First-principles data

Calculations on CoZnEu₂O₂S₂ (No. 156) with r2SCAN yield an E_form of -2.00 eV/atom.